- amorphous phase of In-Ga-Zn-O with 1:1:2 cation stoichiometry, O atom (bonded to 1 In, 1 Ga and 2 Zn; 3.24 Å from the defect) at an O vacancy holding one H (charge +1; as H on metal; the missing O was bonded to 1 Ga and 2 Zn; nearest metals Ga at 1.8 Å, Zn at 2.0 Å, Zn at 2.5 Å, Zn at 3.5 Å and Zn at 3.7 Å): LAK on r2SCAN geometries (remark: such values missed their lab check; a learned potential made the glass) quadrupole coupling C_Q of ¹⁷O 3.50 MHz
- amorphous phase of In-Ga-Zn-O with 1:2:1 cation stoichiometry, O atom (bonded to 2 In and 1 Ga; 3.57 Å from the defect) at an O vacancy (charge 0; the missing O was bonded to 3 In; nearest metals In at 1.8 Å, In at 2.0 Å, In at 2.6 Å, Ga at 3.4 Å and Ga at 4.0 Å): r²SCAN (remark: such values missed their lab check; a learned potential made the glass; includes a lasting rearrangement of the glass) quadrupole coupling C_Q of ¹⁷O 4.77 MHz, field-gradient asymmetry η 0.22
- InGaZnO4 in a low-density amorphous state at 5.24 g/cm³, O atom (bonded to 2 Ga and 1 Zn at 1.83 to 1.96 Å), no defects, quench #1: r2SCAN with semicore states (remark: such values missed their lab check; a learned potential made the glass) quadrupole coupling C_Q of ¹⁷O 5.14 MHz
- a-In-Ga-O (cation ratio In:Ga = 3:1), O atom (bonded to 3 In and 1 Ga; 3.91 Å from the defect) at an O vacancy (charge +2; the missing O was bonded to 4 In; nearest metals In at 2.3 Å, In at 2.3 Å, In at 2.5 Å, In at 3.0 Å and In at 3.2 Å): HSE06 on r2SCAN geometries (remark: such values missed their lab check; a learned potential made the glass; includes a lasting rearrangement of the glass) quadrupole coupling C_Q of ¹⁷O 2.52 MHz
- amorphous phase of In-Ga-Zn-O with 2:3:1 cation stoichiometry, O atom (bonded to 3 In and 1 Zn; 3.09 Å from the defect) at interstitial H (charge -1; as H on metal; nearest metals Zn at 1.6 Å, Ga at 1.9 Å, Zn at 2.3 Å, Ga at 2.8 Å and Ga at 3.0 Å): r²SCAN (remark: such values missed their lab check; a learned potential made the glass; usually not the lowest form at this charge) quadrupole coupling C_Q of ¹⁷O -0.61 MHz, field-gradient asymmetry η 0.68
- amorphous In-Ga-Zn oxide (In:Ga:Zn = 4:2:3), O atom (bonded to 1 In, 1 Ga and 1 Zn; 2.97 Å from the defect) at an O vacancy holding one H (charge +1; as H on metal; the missing O was bonded to 1 In, 1 Ga and 1 Zn; nearest metals Ga at 1.9 Å, Zn at 2.3 Å, In at 2.6 Å, Zn at 3.0 Å and In at 3.5 Å): LAK on r2SCAN geometries (remark: such values missed their lab check; a learned potential made the glass) quadrupole coupling C_Q of ¹⁷O -3.03 MHz
- amorphous phase of In-Ga-Zn-O with 5:1:3 cation stoichiometry, O atom (bonded to 4 In; 3.02 Å from the defect) at an O vacancy (charge +2; the missing O was bonded to 2 In and 1 Zn; nearest metals Zn at 2.2 Å, In at 2.3 Å, In at 2.7 Å, Zn at 3.2 Å and In at 3.3 Å): LAK on r2SCAN geometries (remark: such values missed their lab check; a learned potential made the glass) quadrupole coupling C_Q of ¹⁷O -2.96 MHz
- amorphous In-Ga-Zn oxide (In:Ga:Zn = 2:1:3), O atom (bonded to 2 In and 1 Ga at 1.93 to 2.19 Å), defect-free, quenched sample 2: HSE06 on r2SCAN geometries (remark: such values missed their lab check; a learned potential made the glass) quadrupole coupling C_Q of ¹⁷O 3.66 MHz
- a-Ga-Zn-O (cation ratio Ga:Zn = 5:1), O atom (bonded to 3 Ga; 2.56 Å from the defect) at an O vacancy holding two H (charge 0; as two H on metals; the missing O was bonded to 2 Ga and 2 Zn; nearest metals Zn at 1.8 Å, Ga at 2.0 Å, Ga at 2.1 Å, Zn at 2.3 Å and Ga at 3.3 Å): r²SCAN (remark: such values missed their lab check; a learned potential made the glass) quadrupole coupling C_Q of ¹⁷O 6.00 MHz, field-gradient asymmetry η 0.13
- amorphous phase of In-Ga-Zn-O with 1:1:4 cation stoichiometry, O atom (bonded to 1 Ga and 3 Zn; 3.63 Å from the defect) at an O vacancy holding two H (charge 0; as two H on metals; the missing O was bonded to 2 Ga and 1 Zn; nearest metals Zn at 1.9 Å, Ga at 1.9 Å, Ga at 2.1 Å, Ga at 3.0 Å and Ga at 3.1 Å): r²SCAN (remark: such values missed their lab check; a learned potential made the glass; includes a lasting rearrangement of the glass) quadrupole coupling C_Q of ¹⁷O 3.00 MHz, field-gradient asymmetry η 0.58
- a-In-Ga-O (cation ratio In:Ga = 1:2), O atom (bonded to 2 In and 2 Ga; 2.55 Å from the defect) at an O vacancy holding one H (charge -1; as H on metal; the missing O was bonded to 2 In and 1 Ga; nearest metals Ga at 1.5 Å, In at 2.0 Å, In at 2.4 Å, Ga at 3.0 Å and Ga at 3.4 Å): r²SCAN (remark: such values missed their lab check; a learned potential made the glass; metals trap two of the electrons, and in HSE06 such forms are almost never as stable as charge +1) quadrupole coupling C_Q of ¹⁷O -2.38 MHz, field-gradient asymmetry η 0.52
- a-In-Ga-O (cation ratio In:Ga = 2:1), O atom (bonded to 1 In and 2 Ga; 2.46 Å from the defect) at interstitial H (charge -1; as H on metal; nearest metals Ga at 1.8 Å, In at 1.8 Å, In at 2.9 Å, Ga at 3.0 Å and Ga at 3.3 Å): LAK on r2SCAN geometries (remark: such values missed their lab check; a learned potential made the glass; usually not the lowest form at this charge) quadrupole coupling C_Q of ¹⁷O 2.34 MHz
- a-Ga-Zn-O (cation ratio Ga:Zn = 2:1), O atom (bonded to 2 Ga; 2.78 Å from the defect) at an O vacancy holding one H (charge +1; as H on metal; the missing O was bonded to 3 Ga; nearest metals Ga at 1.9 Å, Ga at 2.4 Å, Ga at 2.6 Å, Ga at 3.0 Å and Zn at 3.3 Å): HSE06 on r2SCAN geometries (remark: such values missed their lab check; a learned potential made the glass; includes a lasting rearrangement of the glass) quadrupole coupling C_Q of ¹⁷O -5.52 MHz
- amorphous phase of In-Ga-Zn-O with 2:1:1 cation stoichiometry, O atom (bonded to 1 In, 1 Ga and 1 Zn; 3.88 Å from the defect) at interstitial H (charge -1; as a hydroxyl; nearest metals In at 2.5 Å, In at 2.7 Å, Zn at 2.7 Å, In at 2.8 Å and Ga at 3.0 Å): LAK on r2SCAN geometries (remark: such values missed their lab check; a learned potential made the glass; metals trap two of the electrons, and in HSE06 such forms are almost never as stable as charge +1; includes a lasting rearrangement of the glass) quadrupole coupling C_Q of ¹⁷O 5.15 MHz
- a-In-Zn-O (cation ratio In:Zn = 1:1), O atom (bonded to 3 In and 1 Zn; 3.48 Å from the defect) at interstitial H (charge +1; as a hydroxyl; nearest metals Zn at 2.2 Å, Zn at 2.4 Å, Zn at 2.5 Å, In at 2.6 Å and In at 2.7 Å): r²SCAN (remark: such values missed their lab check; a learned potential made the glass; includes a lasting rearrangement of the glass) quadrupole coupling C_Q of ¹⁷O -2.41 MHz, field-gradient asymmetry η 0.81
- a-Ga-Zn-O (cation ratio Ga:Zn = 1:2), O atom (bonded to 2 Ga and 1 Zn; 2.57 Å from the defect) at interstitial H (charge +1; as a hydroxyl; nearest metals Ga at 2.4 Å, Zn at 2.5 Å, Zn at 2.6 Å, Ga at 2.8 Å and Zn at 3.1 Å): LAK on r2SCAN geometries (remark: such values missed their lab check; a learned potential made the glass) quadrupole coupling C_Q of ¹⁷O 4.78 MHz
- amorphous phase of In-Ga-Zn-O with 1:3:2 cation stoichiometry, O atom (bonded to 1 In and 2 Zn at 1.87 to 2.09 Å), no defects, quench #5: r²SCAN (remark: such values missed their lab check; a learned potential made the glass) quadrupole coupling C_Q of ¹⁷O 4.48 MHz, field-gradient asymmetry η 0.30
- amorphous phase of In-Ga-Zn-O with 4:1:1 cation stoichiometry, O atom (bonded to 4 In; 3.42 Å from the defect) at an O vacancy holding one H (charge -1; as H on metal; the missing O was bonded to 2 In and 1 Ga; nearest metals In at 1.7 Å, In at 1.8 Å, In at 2.1 Å, In at 3.0 Å and In at 3.6 Å): r²SCAN (remark: such values missed their lab check; a learned potential made the glass; it may ionize in a larger cell; metals trap two of the electrons, and in HSE06 such forms are almost never as stable as charge +1; the sign means little, as η is near 1) quadrupole coupling C_Q of ¹⁷O 2.93 MHz, field-gradient asymmetry η 0.92
- amorphous phase of In-Ga-Zn-O with 3:1:1 cation stoichiometry, O atom (bonded to 3 In; 3.43 Å from the defect) at an O vacancy (charge 0; the missing O was bonded to 3 In and 1 Ga; nearest metals In at 1.7 Å, Ga at 1.7 Å, In at 2.6 Å, In at 2.8 Å and In at 3.5 Å): HSE06 on r2SCAN geometries (remark: such values missed their lab check; a learned potential made the glass) quadrupole coupling C_Q of ¹⁷O 5.85 MHz
- amorphous In-Ga-Zn oxide (In:Ga:Zn = 3:1:2), O atom (bonded to 1 Ga and 3 Zn; 3.47 Å from the defect) at an O vacancy holding two H (charge 0; as two H on metals; the missing O was bonded to 2 In, 1 Ga and 1 Zn; nearest metals In at 2.1 Å, In at 2.1 Å, Ga at 2.3 Å, Zn at 2.8 Å and Ga at 3.3 Å): HSE06 on r2SCAN geometries (remark: such values missed their lab check; a learned potential made the glass; includes a lasting rearrangement of the glass) quadrupole coupling C_Q of ¹⁷O -2.87 MHz
- amorphous phase of In-Ga-Zn-O with 5:1:6 cation stoichiometry, O atom (bonded to 3 In and 1 Zn; to 4 In and 1 Zn without the defect; 3.54 Å from the defect) at an O vacancy (charge 0; the missing O was bonded to 4 In; nearest metals In at 1.5 Å, In at 2.1 Å, In at 2.2 Å, In at 2.6 Å and Zn at 3.7 Å): r²SCAN (remark: such values missed their lab check; a learned potential made the glass) quadrupole coupling C_Q of ¹⁷O 1.76 MHz, field-gradient asymmetry η 0.13
- am-In2O3, O atom (bonded to 4 In at 2.10 to 2.31 Å), no defects, quench #3: LAK on r2SCAN geometries (remark: such values missed their lab check; a learned potential made the glass) quadrupole coupling C_Q of ¹⁷O 1.33 MHz
- amorphous phase of In-Ga-Zn-O with 2:1:2 cation stoichiometry, O atom (bonded to 2 In, 1 Ga and 1 Zn at 1.87 to 2.51 Å), no defects, quench #2: r²SCAN (remark: such values missed their lab check; a learned potential made the glass) quadrupole coupling C_Q of ¹⁷O -1.97 MHz, field-gradient asymmetry η 0.41
- a-In-Zn-O (cation ratio In:Zn = 1:2), O atom (bonded to 2 In and 2 Zn; 3.18 Å from the defect) at an O vacancy holding one H (charge -1; as H on metal; the missing O was bonded to 4 In; nearest metals In at 1.9 Å, In at 2.2 Å, In at 2.3 Å, In at 2.7 Å and Zn at 2.9 Å): LAK on r2SCAN geometries (remark: such values missed their lab check; a learned potential made the glass; it may ionize in a larger cell; metals trap two of the electrons, and in HSE06 such forms are almost never as stable as charge +1; the sign means little, as η is near 1) quadrupole coupling C_Q of ¹⁷O 1.95 MHz